PET-MAD-S 1.6 (machine-learned potential) run on CuPt-ordered InGaSb2 finished: mean atomic volume = 32.0 Å³/atom
DFT (PBE) run on (100)-oriented InGaAs2 surface (Pmn2_1), film 4.2 angstroms in thickness finished: CBM depth below vacuum = 3.42 eV